{"compound": "ScBAlN3", "space_group": "P3m1", "method": "PET-MAD-S 1.6 (machine-learned potential)", "minimum optical phonon frequency ω_min at the Γ point (imaginary modes negative) [cm-1]": -556.0}
{"compound": "chalcopyrite copper indium telluride", "method": "DFT (PBE)", "remark": "without LO-TO splitting", "highest Γ-point phonon frequency [cm-1]": 161}
{"compound": "tetragonal Co3Ni2Si10", "space_group": "I4/mmm", "method": "DFT (PBE)", "a-axis lattice constant [Å]": 3.799, "lattice parameter c [Å]": 26.91, "calculated density [g/cm^3]": 4.917, "mean nearest-neighbour distance [Å]": 2.315}
{"compound": "orthorhombic Pt3Zn3AlIn", "space_group": "Amm2", "method": "DFT (PBE)", "mean density of states in a window of roughly ±0.2 eV centred on E_F [states/eV per atom]": 0.291}
{"compound": "orthorhombic SrNiO2", "space_group": "Cmcm", "system": "ISPIN = 1", "method": "DFT (PBE)", "remark": "doubtful", "mean density of states in a window of roughly ±0.4 eV centred on E_F [states/eV per atom]": 0.477}
{"compound": "hexagonal ordered InSe0.5S0.5", "space_group": "P-6m2", "method": "PBE+D3(BJ)", "V/N [Å3/atom]": 27.9}
{"compound": "TaGe", "space_group": "F-43m", "method": "DFT (PBE)", "V/N [Å3/atom]": 25.0}
{"compound": "cubic AgS3", "space_group": "Im-3m", "method": "DFT (PBE)", "minimum optical phonon frequency ω_min at the Γ point (imaginary modes negative) [cm-1]": 112.3}